According to LAK ΔSCF on r2SCAN geometries, an O atom (of a hydroxyl; neighbours In at 2.02 Å (which has 4 O), In at 2.12 Å (5 O); H at 0.996 Å; 1.0 Å from the defect) at interstitial H (charge +1; as a hydroxyl; nearest metals Zn at 2.4 Å, In at 2.5 Å, In at 2.7 Å, In at 2.7 Å and Zn at 3.6 Å) in low-density amorphous InGaZnO4 (5.24 g/cm³) (remark: a learned potential made the glass; without the cell's charged background, about 0.2 eV higher per unit of positive charge) has a XPS chemical shift ΔE_b of the O 1s level relative to its mean in the defect-free film of 1.03 eV.